1. WSi2, (3 3 -2) surface, C11b structure, unreconstructed, vicinal to (110), lowest-energy edge termination in PBEsol at midway chemical potentials, whose least coordinated atom is Si with 5 neighbours, with 1 more Si atom per period than the crystal and its terraces would have: DFT (PBEsol) (remark: not checked against measurements) surface formation energy (chemical potentials midway between the pure elements' limits) 2.48 J/m^2
2. amorphous HfO2 with 6.7 OH per nm², reaction O-H* + Zr(NMe2)4 → O-Zr(NMe2)3* + HNMe2 (Zr(NMe2)4 = tetrakis(dimethylamido)zirconium), 1.19 nm² cell, gas at 10 Pa: transition-state theory on r2SCAN+rVV10 (remark: not checked against measurements; an upper limit; one patch of a glass that a learned potential made; with estimated vibrations) Arrhenius-form activation energy for release of the gaseous product from the surface at 250 °C 0.92 eV, log10 of the attempt frequency for desorption of the volatile product in s⁻¹ at 250 °C 19.2, common logarithm of k_des in s⁻¹ for the volatile product at 250 °C 10.4
3. the gas-phase dissociative ionization e⁻ + IrF4 → IrF3⁺ + F + 2 e⁻: PBE0-D3(BJ)//ωB97X-D3(BJ) (remark: not checked against measurements; includes a large, rough spin-orbit shift; a ground state's spin is unsure) thermodynamic threshold energy at 0 K 14.60 eV
4. one N atom replacing one O atom in amorphous In-Zn oxide (In:Zn atomic ratio 1:3), O site originally coordinated by three Zn at 1.93, 2.02 and 2.03 Å and one In at 2.11 Å: HISS (remark: a learned potential made the glass; not checked against measurements, and a related check on crystals missed; one site in one model) (−/+) CTL below the CBM 1.17 eV, (−/+) CTL above the VBM 1.80 eV
5. reaction Ru(chd)* → Ru* + chd* on Al-terminated RuAl(100) precovered with 9.3 Al per nm², 1.07 nm² cell, chd: 1,3-cyclohexadiene: r2SCAN+rVV10//rev-vdW-DF2 (remark: the same calculation in rev-vdW-DF2 missed its lab check on clean surfaces' barriers; only an estimate, as no saddle converged) activation energy from the adsorbed reactant 2.24 eV, E_a of the reverse step, with the products adsorbed apart as the reference 1.28 eV
6. zirconium diboride (space group #191), AlB₂-type phase, under pure shear stress on (112̄0) along [0001]: r2SCAN meta-GGA relative volume change at 21% shear strain 4.4 %
7. isolated Ca⁰–Ge⁰ atom pair, zero of energy at infinitely separated atoms, lowest electronic state obtained: scalar-relativistic r2SCAN (remark: not checked against measurements) interaction energy at a separation of 0.2 Å 11710.5 eV, interaction energy at a separation of 0.25 Å 7136.8 eV, interaction energy at a separation of 0.3 Å 4617.1 eV, interaction energy at a separation of 0.35 Å 3158.1 eV, interaction energy at a separation of 0.4 Å 2263.0 eV, interaction energy at a separation of 0.45 Å 1647.6 eV
8. TiN(001)/P4mm-PbTiO₃(001)/TiN(001) capacitor under short-circuit boundary conditions, 17 cation planes thick, ending in PbO, rock-salt TiN strained to fit the film, abrupt single-domain model, planes counted from the interface that the polarization points away from: r2SCAN+rVV10 (remark: not checked against measurements; the electrode is strained by up to 8.1%) N(E_F) in cation plane 7 0.0015 per eV per cation, N(E_F) in cation plane 8 0.12 per eV per cation, N(E_F) in cation plane 9 0.0014 per eV per cation, N(E_F) in cation plane 10 0.12 per eV per cation, N(E_F) in cation plane 11 0.0021 per eV per cation, N(E_F) in cation plane 12 0.19 per eV per cation